First-principles data

ScTaO₄ [#15]; DFT (PBE); average Sc-site bond length (8 nearest neighbors) 2.269 Å
YScTa₂O₈ [#3]; DFT-LDA; average Sc-site bond length (8 nearest neighbors) 2.311 Å
ScLuTa₂O₈ [#3]; r2SCAN meta-GGA; average Sc-site bond length (8 nearest neighbors) 2.396 Å